Simulation summary

formula  system  method  remark  result
gaseous WF3Cl  name: chlorotrifluorotungsten  B2GP-PLYP-D3(BJ)//ωB97X-D3(BJ)  not checked against measurements  vertical detachment energy (VDE) of the anion 2.70 eV
the reaction NH2* + O* → NH* + OH* on Al/Ir-terminated IrAl(110)  -  harmonic transition-state theory on optB88-vdW//rev-vdW-DF2  the same calculation in rev-vdW-DF2 missed its lab check on barriers  log10 of the forward rate coefficient in s⁻¹ per surface site at 200 °C, for unit coverages of the reactants 2.8; log10 of the forward rate coefficient in s⁻¹ per surface site at 300 °C, for unit coverages of the reactants 4.6; log10 of the forward rate coefficient in s⁻¹ per surface site at 400 °C, for unit coverages of the reactants 5.8; log10 kb (s⁻¹ per site, unit coverages) at 300 °C 5.8